Simulation summary

At the ωB97M-V//r2SCAN+rVV10 level, the etch step *In + *OH + HF(g) + H2O(g) → *In-F + H2O(g) + H2O(g) (HF turning OH into H2O, with H2O as the proton's relay, with its F going to In) on amorphous InGaZnO4 surface with an OH density of 6.9 nm⁻² (1.16 nm² surface cell) (remark: not checked against measurements; a barrierless path may exist; a higher saddle may lie on the way; one patch of a glass that a learned potential made; the saddle covers only a later part of the step; the saddle covers only part of the step; the surface is metastable, as it has a lower form) shows a reverse barrier height referenced to the adsorbed products of 0.22 eV.
According to RPBE, an O vacancy near the interface of SiO2 on Si-strained Si0.75Ge0.25(001) (2.0 Å into the amorphous SiO2 from interface 1, total charge 0, reaction: Si-Si + H2 → Si-H + H-Si) (remark: one path at one site in one model; may include a change elsewhere in the stack; not checked against measurements) has a reverse activation energy of 2.14 eV.
At the HSE06 level, a regular In-O bond near the interface of amorphous Al2O3 on cubic bixbyite (Ia3̄) In2O3(001) (0.3 Å into the amorphous Al2O3 from interface 1, total charge 0, reaction: In-O + H2 → In-H + H-O) (remark: one path at one site in one model; the bonds that change differ from those named; the products have a lower arrangement; not checked against measurements) shows a reverse activation energy of 0.75 eV and a ΔE_rxn of -0.53 eV.
At the r²SCAN level, an O vacancy close to the interface between Al2O3 and the cation-terminated (001) surface of In0.5Ga0.5As (0.1 Å into the In0.5Ga0.5As from interface 1, the upper cation-terminated (001) face of In0.5Ga0.5As against Al2O3, total charge 0, reaction: the O vacancy + H2 → 2 H on its cations) (remark: one path at one site in one model; an end point may not be fully relaxed; the path dips below its end; not checked against measurements) shows a reverse activation energy of 0.82 eV and a ΔE_rxn of 1.16 eV.
At the RPBE//r2SCAN+rVV10 level, the reaction N-H* + MoF6 → N-MoF5* + HF (first ligand exchange) on β-Si3N4(0001) substrate with reactive-site densities of 6.0 NH2/nm² and 6.0 NH/nm² (1.50 nm² surface cell) (remark: r2SCAN+rVV10 missed its lab check on barriers; a lower path may exist; other bonds change too) shows an E_b,rev referenced to the adsorbed products of 1.02 eV.
According to r²SCAN, an ordinary Si-O bond in the near-interface region of a-SiO2 on a-InGaZnO4, model 2 (0.8 Å into the amorphous SiO2 from interface 2, total charge 0, reaction: Si-O + H2O → Si-OH + H-O) (remark: one path at one site in one model; an end point may not be fully relaxed; more than one step, with one saddle converged; the path dips below its end; not checked against measurements) has a reverse activation energy of 0.17 eV.
According to HISS, a Si dangling bond (backed by three Si, a model of the Pb1 centre) near the interface of Si4O5N2 on a Si(001) substrate (1.0 Å into the Si from interface 2, total charge +1, reaction: Si-H → bare Si + H in a nearby bond) (remark: one path at one site in one model; the products have a lower arrangement; the same calculation in HSE06 missed its lab check) has a reverse activation energy of 0.35 eV.
According to ωB97M-V//r2SCAN+rVV10, the etch step *TiF2 + *O + HF(g) + H2O(g) → *TiF2-F + *O-H + H2O(g) (HF splitting its H-F bond over TiF2 and O, with H2O as the proton's relay) on fluorinated anatase TiO2(101), with 5.2 terminal F and 5.2 bridging F per nm² (1.16 nm² cell) (remark: not checked against measurements; a higher saddle may lie on the way; the product is barely a minimum; the saddle covers only a later part of the step; the saddle covers only part of the step) has a reverse barrier height referenced to the adsorbed products of 0.03 eV.
According to rev-vdW-DF2//r2SCAN+rVV10, the etch step F(g) → F (on its neighbour Si), with the surface's Si-Si parted (the first reaction of F• near the Si-Si back bond of (*Si)2SiCl2; once the site has reacted with 1 Cl2) on Si(111) capped by a monolayer of Cl, one on each topmost Si (1.15 nm² surface cell) (remark: r2SCAN+rVV10 missed its lab check on barriers; a barrierless path may exist; an adsorbed atom starts beneath the surface; another bond may react more easily; includes the strain of a crowded layer; its electronic state is in doubt; semilocal DFT tends to lower or remove radicals' barriers; the etchant has already bound at the start; the saddle covers only part of the step; the saddle may be that of another motion) has a reverse activation energy of 1.03 eV.
At the r2SCAN+rVV10 level, the etch step *HfF3 + HF(g) → *HfF3-F + H (on 1 O) (HF splitting its H-F bond; once the site has reacted with 3 HF) on amorphous HfO2 with an unpassivated surface (1.19 nm² surface cell) (remark: not checked against measurements; a higher saddle may lie on the way; a lower path may exist; one patch of a glass that a learned potential made; other bonds change too; the product isn't quite the equation's) shows a reverse activation energy of 0.77 eV.
According to HISS, an O vacancy near the interface of amorphous HfO2 on amorphous In3GaZn2O8 (0.0 Å into the amorphous HfO2 from interface 2, total charge +2, reaction: H in the O vacancy + H on a nearby anion → the vacancy + H2) (remark: one path at one site in one model; not checked against measurements) has a reverse activation energy of 0.15 eV.
At the HSE06-D3(BJ)//r2SCAN+rVV10 level, the reaction CH3* + H* → CH4(g) (recombinative desorption) at two neighbouring rebonded atoms at a step's foot (Si-CH3 and Ge-H) on otherwise clean Si(001)-2×1 with rebonded SB steps (4.73 nm² cell) (remark: r2SCAN+rVV10 missed its lab check on barriers; its electronic state is in doubt; other bonds change too; the steps were kept buckled, though a level form with spins is lower in some methods) shows an E_b,rev referenced to the adsorbed products of 1.39 eV.
According to HSE06-D3(BJ)//r2SCAN+rVV10, the etch step (*C)3Si(OH) + H2O(g) + H2O(g) → (*C)2Si(OH)2 + *CH + H2O(g) (H2O breaking the Si-C back bond, with a second H2O as the proton's relay) on OH-terminated 4H-SiC(0001) (one OH per surface Si atom) (0.98 nm² surface cell) (remark: r2SCAN+rVV10 missed its lab check on barriers; a higher saddle may lie on the way; on the hexagonally stacked one of this polytype's two terraces; the saddle covers only a later part of the step; the saddle covers only part of the step) has a reverse activation barrier with respect to the adsorbed final state of 2.29 eV.
According to HSE06, oxygen vacancy (V_O) close to the interface between amorphous Al2O3 and amorphous InGaZnO4 (1.6 Å into the amorphous InGaZnO4 from interface 2, total charge +2, reaction: H in the O vacancy + H on a nearby anion → the vacancy + H2) (remark: one path at one site in one model; the products have a lower arrangement; not checked against measurements) has a reverse activation energy of 0.22 eV.
According to r²SCAN, an O vacancy near the interface of amorphous HfO2 on amorphous SiO2 (5.5 Å into the amorphous HfO2 from interface 1, total charge +1, reaction: H in the O vacancy → the vacancy + H on a nearby anion) (remark: one path at one site in one model; the products have a lower arrangement; not checked against measurements) has a reverse activation energy of 0.05 eV and a ΔE_rxn of 2.80 eV.
At the ωB97M-V//r2SCAN+rVV10 with a CCSD(T) cluster correction level, the etch step (*O)3SiF + CF3(g) → (*O)2SiF• + *OCF3 (CF3• breaking the Si-O back bond, from the O side) on α-cristobalite SiO2(101) at a surface fluorine density of 4.9 nm⁻² (1.63 nm² surface cell) (remark: this method missed its lab check on barriers; other bonds change too; semilocal DFT tends to lower or remove radicals' barriers) shows a reverse activation energy of 2.75 eV.
At the rev-vdW-DF2//r2SCAN+rVV10 level, the etch step *In + *PH2 + HF(g) → *In-F + PH3(g) (HF turning PH2 into PH3; once the site has reacted with 1 HF) on InP(100)-(2×2), ending in P dimers with one H each (1.39 nm² surface cell) (remark: not checked against measurements; a spin crossing wasn't calculated; the product is barely a minimum) shows a reverse barrier height referenced to the adsorbed products of 0.02 eV.
At the r2SCAN+rVV10 level, the etch step *Ga + *OH + HCl(g) → *Ga-Cl + H2O(g) (HCl turning OH into H2O) on GaN(0001) (0.75 ML OH + 0.25 ML H2O, occupying all Ga top sites) (1.05 nm² surface cell) (remark: not checked against measurements; a higher saddle may lie on the way; other bonds change too; the polar slab has an unscreened field; the saddle covers only a later part of the step; the saddle covers only part of the step; the saddle may be that of another motion; the surface is metastable, as it has a lower form) shows a reverse barrier height referenced to the adsorbed products of 0.21 eV.
At the r²SCAN level, a Si dangling bond (backed by two Ge and one O) near the interface of HfO2/SiO2 on Si0.75Ge0.25(001) strained to Si (0.4 Å into the Si0.75Ge0.25 from interface 4, the lower (001) face of Si0.75Ge0.25 against SiO2, total charge 0, reaction: among the atoms of Si-Cl + H2O, a step that breaks Si-Cl and forms Si-O, Hf-Cl and Cl-H) (remark: one path at one site in one model; a more direct path may be much lower; not checked against measurements) shows a reverse activation energy of 1.40 eV.
At the HSE06 level, an N vacancy near the interface of Si3N4 on the polar faces of Al0.25Ga0.75N (3.9 Å into the Al0.25Ga0.75N from interface 1, the metal face, (0001), of Al0.25Ga0.75N against Si3N4, total charge +2, reaction: H in the N vacancy → the vacancy + H on a nearby anion) (remark: one path at one site in one model; the products have a lower arrangement; not checked against measurements) shows a reverse activation energy of 0.87 eV and a ΔE_rxn of 1.39 eV.
At the HISS level, a •N≡Ga3 center near the interface of Al2O3 on GaN(0001) (1.0 Å into the GaN from interface 2, the N face, (000-1), of GaN against Al2O3, total charge 0, reaction: N• + H2 → N-H + H) (remark: one path at one site in one model; not checked against measurements) shows a reverse activation energy of 0.52 eV.
According to LC-ωPBE, the •Si≡C3 defect near the SiO2/4H-SiC(1-100) interface (0.2 Å into the 4H-SiC from interface 1, total charge 0, reaction: Si• + H2 → Si-H + H) (remark: one path at one site in one model; the end was held apart, and is no minimum; a doubtful saddle; no saddle lies above both ends; the same calculation in HSE06 missed its lab check) has a reverse activation energy of 0.00 eV.
At the ωB97M-V//r2SCAN+rVV10 level, the etch step *Zn + *SH + HBr(g) → *Zn-Br + H2S(g) (HBr turning SH into H2S) on zinc-blende ZnS(110), with one H2S for each top Zn, a third of them split into SH and H (1.22 nm² cell) (remark: not checked against measurements; a barrierless path may exist; the product is barely a minimum; the reference surface relaxed to a lower form; the saddle covers only part of the step) shows a reverse barrier height referenced to the adsorbed products of 0.03 eV.
At the r²SCAN level, an O vacancy near the interface of amorphous HfO2 on amorphous In2O3 (6.5 Å into the amorphous In2O3 from interface 1, total charge 0, reaction: the O vacancy + H2 → 2 H on its cations) (remark: one path at one site in one model; more than one step, with one saddle converged; not checked against measurements) shows a reverse activation energy of 0.71 eV.
According to LC-ωPBE, a •N≡Ga3 center near the Si3N4 interface with polar GaN surfaces (0.9 Å into the GaN from interface 2, the N face, (000-1), of GaN against Si3N4, total charge 0, reaction: N• + H2 → N-H + H) (remark: one path at one site in one model; the released atom ends up bonded, not free; an end point may not be fully relaxed; more than one step, with one saddle converged; the path dips below its end; not checked against measurements) has a reverse activation energy of 0.96 eV.
According to RPBE, a Si dangling bond (backed by two O and one Si) near the interface of SiO2 on Si(110) (1.4 Å into the amorphous SiO2 from interface 1, total charge 0, reaction: Si• + NH3 → Si-NH2 + H) (remark: one path at one site in one model; the released atom ends up bonded, not free; an end point may not be fully relaxed; more than one step, with one saddle converged; the path dips below its end; not checked against measurements) has a reverse activation energy of 0.58 eV.
According to HSE06, oxygen vacancy (V_O) close to the interface between amorphous Al2O3 and amorphous InGaZn4O7 (5.2 Å into the amorphous Al2O3 from interface 1, total charge +2, reaction: H in the O vacancy + H on a nearby anion → the vacancy + H2) (remark: one path at one site in one model; an end point may not be fully relaxed; may include a change elsewhere in the stack; more than one step, with one saddle converged; the path dips below its end; the products have a lower arrangement; not checked against measurements) has a reverse activation energy of 0.22 eV.
According to r²SCAN, an interfacial Ge dangling bond (O₂Ge back-bonds) at the Ge(001)/GeO2 interface, structural model 2 (1.1 Å into the amorphous GeO2 from interface 1, total charge 0, reaction: Ge• + HF → Ge-F + H) (remark: one path at one site in one model; a route with other bond changes is lower; an end point may not be fully relaxed; more than one step, with one saddle converged; not checked against measurements) has a reverse activation energy of 0.62 eV.
At the HSE06 level, HfO2/Si(001) interface with a nearby oxygen vacancy (1.1 Å into the amorphous HfO2 from interface 1, the upper (001) face of Si against HfO2, total charge +1, reaction: H in the O vacancy → the vacancy + H on a nearby anion) (remark: one path at one site in one model; the products have a lower arrangement; not checked against measurements) shows a reverse activation energy of 1.18 eV and a ΔE_rxn of 0.33 eV.
According to RPBE//r2SCAN+rVV10, the reaction GeH4(g) + H* → GeH3* + H2(g) (exchange with a surface group; the molecule's Ge atom gives one of its own H atoms to the leaving group, and takes the surface's) at a surface Si atom on hydrogen-terminated Si(001)-2×1 surface with one phosphorus atom just beneath the reaction site (2.36 nm² surface cell) (remark: not checked against measurements; other bonds change too; the product isn't quite the equation's; the saddle covers only part of the step) has an E_b,rev referenced to the adsorbed products of 0.99 eV.
According to HSE06+D3(BJ), a regular Al-Sn bond near the interface of amorphous Al2O3 on SnO(001) (0.7 Å into the SnO from interface 1, total charge 0, reaction: Al-Sn + H2O → Al-OH + H-Sn) (remark: one path at one site in one model; an end point may not be fully relaxed; not checked against measurements) has a reverse activation energy of 1.42 eV.
According to r2SCAN+rVV10, the reaction SiMe3(NMe2) → SiMe3* + NMe2* (dissociative adsorption) on bare wurtzite ZnO(10-10) (1.34 nm² cell) (remark: this method missed its lab check on barriers; a structure isn't fully relaxed; charge probably enters the slab's conduction band, so it's sensitive to the k-mesh and method) has a reverse activation energy of 0.45 eV.